Calculated properties

HfZr2Rh2CuAl3 (Amm2, No. 38) was studied in DFT (r2SCAN), where its N(EF) with SOC equals 0.28 per eV per atom and its binding energy per atom relative to free atoms (SOC included) equals 5.48 eV atom⁻¹.
La4SnSeS2 (P2/m, No. 10) was studied in r2SCAN+rVV10, where its N(EF) with SOC equals 0.40 per eV per atom.
HfNbMo (Amm2, No. 38) was studied in DFT (r2SCAN), where its N(EF) with SOC equals 0.89 per eV per atom.
Mg4Ir2SnSi (P-6m2) was studied in DFT (r2SCAN), where its N(EF) with SOC equals 0.32 per eV per atom.
Within DFT (r2SCAN), HfIrAl2 (Cmcm) is found to have a N(EF) with SOC of 0.41 per eV per atom and a binding energy per atom relative to free atoms (SOC included) of 5.74 eV atom⁻¹.
Within DFT (r2SCAN), Sr7YbIr2O12 (R32, No. 155) is found to have a N(EF) with SOC of 0.38 per eV per atom.
Within DFT (r2SCAN), Hf4AuSiC2 (P-6m2) is found to have a N(EF) with SOC of 0.42 per eV per atom.
In3Ga2Sn3 (Immm, No. 71) was studied in DFT (r2SCAN), where its N(EF) with SOC equals 0.48 per eV per atom.
Sr2Sn2Bi (Cmmm, No. 65) was studied in r2SCAN+rVV10, where its N(EF) with SOC equals 0.29 per eV per atom.
Within r2SCAN+rVV10, Ba5Sb5As2 (C2/m) is found to have a N(EF) with SOC of 0.39 per eV per atom.
RbHg2F8 (C2/m, No. 12) was studied in r2SCAN+rVV10, where its N(EF) with SOC equals 0.78 per eV per atom.
Within DFT (r2SCAN), Sc3Hf2N4 (C2/m, No. 12) is found to have a N(EF) with SOC of 0.31 per eV per atom and a binding energy per atom relative to free atoms (SOC included) of 6.67 eV atom⁻¹.
Within DFT (r2SCAN), BaAgAu (P-6m2) is found to have a N(EF) with SOC of 0.34 per eV per atom.
Within DFT (r2SCAN), ZrAu5 (P-62m) is found to have a N(EF) with SOC of 0.61 per eV per atom.
Within DFT (r2SCAN), Ba2AgAu6Sn (C2/m, No. 12) is found to have a N(EF) with SOC of 0.34 per eV per atom.
Within DFT (r2SCAN), Zr2CoPt9 (P4/mmm, No. 123) is found to have a N(EF) with SOC of 0.59 per eV per atom and a binding energy per atom relative to free atoms (SOC included) of 5.93 eV atom⁻¹.
Pd3Au2Sn2 (R-3m, No. 166) was studied in DFT (r2SCAN), where its N(EF) with SOC equals 0.39 per eV per atom.
Sc2Pt7Al12 (P-6, No. 174) was studied in DFT (r2SCAN), where its N(EF) with SOC equals 0.33 per eV per atom and its binding energy per atom relative to free atoms (SOC included) equals 5.11 eV atom⁻¹.
Within DFT (r2SCAN), TiTa3W4 (Immm, No. 71) is found to have a N(EF) with SOC of 0.91 per eV per atom and a binding energy per atom relative to free atoms (SOC included) of 7.23 eV atom⁻¹.
Ca2Pt6BP (Pmmn) was studied in DFT (r2SCAN), where its N(EF) with SOC equals 0.34 per eV per atom and its binding energy per atom relative to free atoms (SOC included) equals 5.26 eV atom⁻¹.
TaV (P63/mmc, No. 194) was studied in DFT (r2SCAN), where its N(EF) with SOC equals 0.50 per eV per atom and its binding energy per atom relative to free atoms (SOC included) equals 6.16 eV atom⁻¹.
Within DFT (r2SCAN), Zr3TlIn2 (P4/mmm, No. 123) is found to have a N(EF) with SOC of 0.57 per eV per atom.
Within DFT (r2SCAN), Cu2CrTe3 (C2/m, No. 12) is found to have a N(EF) with SOC of 0.34 per eV per atom.
La3Bi (Pm-3m, No. 221) was studied in r2SCAN+rVV10, where its N(EF) with SOC equals 1.22 per eV per atom.
AgAuZn14 (Amm2, No. 38) was studied in DFT (r2SCAN), where its N(EF) with SOC equals 0.19 per eV per atom.
Within r2SCAN+rVV10, Ca3AuSn3Bi2 (P-62m, No. 189) is found to have a N(EF) with SOC of 0.45 per eV per atom.
Pd12PtSb3 (P4/mmm, No. 123) was studied in DFT (r2SCAN), where its N(EF) with SOC equals 0.36 per eV per atom.
Within DFT (r2SCAN), PuAlSiH (P-6m2, No. 187) is found to have a N(EF) with SOC of 0.15 per eV per atom.
Within DFT (r2SCAN), Hf2MnGe2 (C2/m, No. 12) is found to have a N(EF) with SOC of 0.34 per eV per atom.
Within DFT (r2SCAN), Mg3AgAu5 (P63/mcm, No. 193) is found to have a N(EF) with SOC of 0.32 per eV per atom.
Tl2InPaS4 (P2/m) was studied in r2SCAN+rVV10, where its N(EF) with SOC equals 0.23 per eV per atom.
Cu3ReCl2F6 (C2/m, No. 12) was studied in r2SCAN+rVV10, where its N(EF) with SOC equals 0.32 per eV per atom.